## rhombohedral KAuCd₂ [R3m]
r²SCAN results
formation energy: -0.22 eV per atom

## tetragonal Ba₂₄NiSn₇O₄₀ [I4̄]
r²SCAN results
formation energy: -2.51 eV per atom